Tl6SiGeF14 (Cmmm, orthorhombic) / DFT-LDA (remark: doubtful: it includes the strain energy of another functional's geometry) / excess enthalpy over a mechanical mixture of P4/mbm Tl3GeF7 and P4/mbm Tl3SiF7 0.295 meV atom⁻¹